Simulation summary

## an O vacancy in amorphous InGaZnO4 of low density (5.53 g/cm³), 168-atom sample no. 7, Fermi level at the conduction band minimum, against ½O2
HSE06 results
remark: a learned potential made the glass; not checked against measurements
sum of the lowest formation energy and the long-range migration barrier, charge +2: 4.00 eV

## H_i in amorphous In₂O₃, structure 7, 180 atoms per cell, E_F = E_C, μ = ½E(H₂)
r2SCAN results
remark: a learned potential made the glass; the activation energy is too high, to judge by measurements
sum of the lowest formation energy and the long-range migration barrier, charge +1: -0.39 eV

## V_O in amorphous In-Ga-Zn-O (In:Ga:Zn = 2:1:1 at. ratio), structure 7, 171 atoms per cell, E_F = E_C, μ = ½E(O₂)
HISS results
remark: a learned potential made the glass; not checked against measurements; the highest saddle's energy is only estimated; corrected for the glass's own relaxation
sum of the lowest formation energy and the long-range migration barrier, charge +2: 3.84 eV

## H interstitial in amorphous Ga-Zn-O (Ga:Zn = 2:1), structure 4, 168 atoms per cell, E_F = E_C, μ = ½E(H₂)
DD-PBE0 results
remark: a learned potential made the glass; the activation energy is too high, to judge by measurements
sum of the lowest formation energy and the long-range migration barrier, charge +1: 1.50 eV

## H interstitial in amorphous In-Ga-O (In:Ga = 2:1), structure 3, 180 atoms per cell, E_F = E_C, μ = ½E(H₂)
HSE06 results
remark: a learned potential made the glass; the activation energy is too high, to judge by measurements
sum of the lowest formation energy and the long-range migration barrier, charge +1: 0.10 eV

## V_O in amorphous In-Ga-Zn-O (In:Ga:Zn = 1:1:4 at. ratio), structure 2, 156 atoms per cell, E_F = E_C, μ = ½E(O₂)
HISS results
remark: a learned potential made the glass; not checked against measurements; corrected for the glass's own relaxation
sum of the lowest formation energy and the long-range migration barrier, charge +2: 4.45 eV

## interstitial H in amorphous In-Ga-Zn oxide (In:Ga:Zn = 2:2:1), 168-atom sample no. 4, Fermi level at the conduction band minimum, against ½H2
HSE06 results
remark: a learned potential made the glass; the activation energy is too high, to judge by measurements
sum of the lowest formation energy and the long-range migration barrier, charge +1: 0.42 eV

## V_O in amorphous In-Ga-Zn-O (In:Ga:Zn = 1:3:2 at. ratio), structure 4, 168 atoms per cell, E_F = E_C, μ = ½E(O₂)
HSE06 results
remark: a learned potential made the glass; not checked against measurements; corrected for the glass's own relaxation
sum of the lowest formation energy and the long-range migration barrier, charge +2: 4.11 eV

## V_O in a-In-Zn-O (In:Zn = 1:2), structure 5, 156 atoms per cell, E_F = E_C, μ = ½E(O₂)
HISS results
remark: a learned potential made the glass; not checked against measurements
sum of the lowest formation energy and the long-range migration barrier, charge +2: 4.21 eV

## interstitial H in amorphous In-Ga-Zn oxide (In:Ga:Zn = 3:1:2), 168-atom sample no. 3, Fermi level at the conduction band minimum, against ½H2
HSE06 results
remark: a learned potential made the glass; the activation energy is too high, to judge by measurements; corrected for the glass's own relaxation
sum of the lowest formation energy and the long-range migration barrier, charge +1: 0.11 eV

## interstitial H in amorphous In-Ga-Zn-O with an In:Ga:Zn atomic ratio of 5:1:3, structure 2, 168 atoms per cell, E_F = E_C, μ = ½E(H₂)
r2SCAN results
remark: a learned potential made the glass; the activation energy is too high, to judge by measurements
sum of the lowest formation energy and the long-range migration barrier, charge +1: -0.13 eV

## V_O in amorphous In-Ga-Zn-O (In:Ga:Zn = 2:1:2 at. ratio), structure 3, 161 atoms per cell, E_F = E_C, μ = ½E(O₂)
HSE06 (relaxed in HSE06) results
remark: a learned potential made the glass; not checked against measurements
sum of the lowest formation energy and the long-range migration barrier, charge +2: 3.33 eV